Simulation summary

Calculations on LaMnN3 (No. 12) with r²SCAN yield a formation energy of -0.85 eV per atom. Calculations on Pb7SiO16 (No. 71) with r²SCAN yield a formation energy of -1.13 eV per atom.